HSE06 hybrid DFT gives the point defect Se_Ge^{×} in HgCu2GeSe2Te2 in Fmm2 (relative to the pure elements, supercell of 32 atoms) (remark: doubtful: it includes the strain energy of another functional's geometry) a formation enthalpy of 2.18 eV.
HISS gives NiPdF6(11-20) surface in R-3 (slab thickness = 12.3 Å) a maximum spin magnetic moment on a single atom of 1.815 Bohr magnetons.